Calculated properties

With LDA, we obtain for CoWMo$_6$ (C2/m) (remark: not the ground state; doubtful: it includes the strain energy of another functional's geometry) a formation energy referenced to the Immm phases of WMo$_3$ and CoMo$_3$ of 14.55 meV per atom.